Simulation summary

monoclinic GaAgSeTe in No. 9, under biaxial strain of -2.4% in the (001) plane | PW91 | conduction-band effective mass: 0.04 mₑ
rhombohedral GaTlP₂ in No. 160 | PBEsol | cell volume per atom: 23.4 Å³ per atom